Computed values

With DD-PBE0 on HSE06 geometries, we obtain for Li on the Zr site (Li_Zr) in monoclinic zirconium dioxide (charge -2, spin 1/2, about C1 symmetry) (remark: this charge is never the stable one) a net spin on all the Li atoms of 0.00 electrons, a net spin on all the O atoms of 1.03 electrons and a net spin on all the Zr atoms of -0.03 electrons.

Calculations on a pair made of Mg on the Zn site and Li on the Zn site (Mg_Zn–Li_Zn) in zincite (zinc(II) oxide) (charge 0, spin 1/2, about Cs symmetry) with PBEsol on HSE06 geometries (remark: another electronic state than HSE06's) yield a net spin on all the Li atoms of 0.00 electrons, a net spin on all the Mg atoms of 0.00 electrons, a net spin on all the O atoms of 0.82 electrons and a net spin on all the Zn atoms of 0.18 electrons.